Simulation summary

GGA-PBEsol predicts that CuYGe [P6_3mc, #186] (remark: without LO-TO splitting) has a top zone-centre optical mode of 233 1/cm.
r²SCAN gives Ca2Bi2O7 [C2/m, #12] (remark: without LO-TO splitting) a top zone-centre optical mode of 734 1/cm.
GGA-PBEsol predicts that GeSi8C [R3m, #160] (biaxially strained by +1.5% in the (10-10) plane) (remark: without LO-TO splitting) has a top zone-centre optical mode of 707 1/cm.
GGA-PBEsol gives Pb2BiInS5 [Cmc2_1, #36] (remark: without LO-TO splitting) a top zone-centre optical mode of 343 1/cm.